Q: What does optB88-vdW//r2SCAN+rVV10 give for the reaction N-H* + MoO2Cl2 → N-MoO2Cl* + HCl at a full inhibitor layer of 1,2-ethanedithiol (bound by ethanedithiol + NH2* → C2H5S2* + NH3; 3.4 per nm²), less one molecule per cell, on NH2/NH-terminated amorphous Si3N4 (4.3 NH2/nm², 4.3 NH/nm²) (supercell area of 1.16 nm²) (remark: not checked against measurements; its edge-sharing tetrahedra may be unusually reactive; one patch of a glass that a learned potential made; the reference layer relaxed to a lower form; the slab has a lower form)?
A: The reaction energy (from the separated reactants to the adsorbed products) is -0.40 eV and the reaction energy (from the separated reactants to the separated products) is 0.00 eV.

Q: What does r2SCAN give for a Zn atom (neighbours O at 1.88, 1.94, 2.05 and 2.06 Å; nearest metal Zn at 2.91 Å; 4.56 Å from the defect) at an O vacancy (charge +1; the missing O was bonded to 1 In and 2 Ga; nearest metals Ga at 1.7 Å, In at 2.2 Å, Ga at 2.5 Å, Zn at 3.0 Å and Ga at 3.5 Å) in low-density a-InGaZnO4 model with ρ = 5.53 g·cm⁻³ (remark: a learned potential made the glass; it may ionize in a larger cell; this form is never the stable one in HSE06)?
A: The net s spin on the atom (in its PAW sphere) is 0.005 electrons, the net p spin on the atom (in its PAW sphere) is 0.004 electrons and the net d spin on the atom (in its PAW sphere) is 0.000 electrons.

Q: What does RPBE//rev-vdW-DF2 give for the reaction chd* → cyclo[CH2CHCHCHCHCH]* + H* on Rh(111) (chd: 1,3-cyclohexadiene) (remark: the saddle is mainly another motion than the bond's breaking)?
A: The activation barrier from the adsorbed reactant is 0.31 eV and the energy of the transition state relative to the gas-phase reactant is -0.39 eV.

Q: What does PBEsol give for Te migration along the Σ5 (310)[001] symmetric tilt grain boundary in fcc Ag (remark: the same calculation in r2SCAN missed its lab check)?
A: The energy of the substitutional Te above the most stable state of Te there is 0.00 eV, the energy of the pair of substitutional Te and a vacancy on Ag sites above the most stable state of Te there is 0.33 eV and the energy of the Te interstitial or interstitialcy above the most stable state of Te there is 0.30 eV.

Task: estimate the LC-ωPBE-D3(BJ)/SMD//B3LYP-D4 result for HF2⁻-induced Si–C bond scission in Si(CH3)3–CH3 (low-k OSG cluster model) in aqueous solution (1 M etchant, +3 explicit H2O, direct reaction, no adduct formed) (remark: this method missed its lab check; B3LYP-D4 and ωB97M-V disagree, so the saddle may be misplaced).
Answer: Gibbs energy barrier at 25 °C (largest rise from the reactants or any minimum reached first) 185.4 kJ/mol and log10 of the Eyring rate per bond in s⁻¹ (25 °C, 1 mol/L of etchant) -19.7

Task: estimate the optB88-vdW//r2SCAN+rVV10 result for the reaction AlEt3 → AlEt2* + Et* (AlEt3 = triethylaluminium) on clean Mo(110) (supercell area of 1.12 nm²) (remark: not checked against measurements).
Answer: reaction energy (from the separated reactants to the adsorbed products) -2.57 eV

Q: What does optB88-vdW//rev-vdW-DF2 give for the reaction WO(Cp)* → W(Cp)* + O* on W(110) (remark: the same calculation in rev-vdW-DF2 missed its lab check; the barrier may be too low, as DFT didn't follow the whole path)?
A: The activation barrier from the adsorbed reactant is 0.82 eV.

Q: What does RPBE//rev-vdW-DF2 give for cyclo[CH2CH2CH2CHCH] adsorbed on N-terminated ε-TaN(10-11) (remark: the same calculation in rev-vdW-DF2 missed its lab check)?
A: The adsorption energy (negative if bound) is -0.71 eV and the formation energy (against CH4(g) and H2(g)) is 4.66 eV.

Task: estimate the PBEsol result for Co at the coincidence interface of Rh(111) with Si-terminated 3C-SiC(111) (one solute atom per 0.75 nm², matched at 4:3 surface cells, rotated by 30°, SiC strained by 0.7% and 0.7%) (remark: not checked against measurements; an idealized interface, with no sites tried inside the SiC).
Answer: segregation energy from a substitutional site in bulk Rh (negative if bound) (most stable site) 0.02 eV

Q: What does rev-vdW-DF2 give for Al_2 on hydroxylated α-Al2O3(0001) (15.3 bridging OH nm⁻²) (before reaction with the surface) (remark: the same calculation in r2SCAN+rVV10 missed its lab check)?
A: The energy of the heaped or upright form less the flat-lying form is 0.01 eV.

Task: estimate the ωB97M-V//ωB97X-D3(BJ) result for the dissociation of SnBr3I⁻ into SnBr2I⁻ and Br in the gas phase (remark: not checked against measurements).
Answer: dissociation energy at 0 K 1.53 eV

Task: estimate the r2SCAN+rVV10 with PBEsol's Born charges and ε∞ result for rutile TiO2 with 1 O replaced by N and 1 interstitial hydrogen in a supercell of 8 formula units (single-domain Cm phase, lowest-energy configuration sampled, clamped at its stress-free lattice, 0 K, parent rutile axes ordered a ≤ b) (remark: this method missed its lab check; a very soft mode makes the permittivity uncertain along one axis; undoped rutile TiO2 comes out much too soft).
Answer: lowest principal static permittivity 141, middle principal static permittivity 186 and highest principal static permittivity 295

Task: estimate the r2SCAN+rVV10 result for the reaction HfCl4 → HfCl3* + Cl* on Co(0001) precovered with one monolayer of H in threefold fcc hollows (supercell area of 0.84 nm²).
Answer: Bader charge of the reacting Co atom at the transition state 0.33 e, Bader charge of the reacting Hf atom at the transition state 2.30 e and Bader charge of the reacting Cl atom at the transition state -0.55 e

Q: What does r2SCAN give for F on O's site in amorphous In-Ga-Zn oxide (In:Ga:Zn = 1:1:2) (charge -1, as a fluoride ion, with two electrons trapped near it, with F bonded to Zn at 1.95 Å, Zn at 2.00 Å) (remark: a learned potential made the glass; in a larger cell the conduction band may take its electrons)?
A: The highest harmonic wavenumber of the defect's atoms, with the host held is 355 cm-1 and the Bader charge of that F is -0.80 e.

Task: estimate the RPBE//rev-vdW-DF2 result for the Si2H6 + Cl → SiH3SiH2 + HCl reaction with all species adsorbed on Cu(111) (remark: not checked against measurements; an adsorbate has partly split).
Answer: reaction energy (each species adsorbed separately) 0.69 eV

Q: What does ωB97X-D3(BJ) give for gaseous MoO(acac)2 (name: bis(acetylacetonato)oxomolybdenum)?
A: The zero-point energy is 6.290 eV.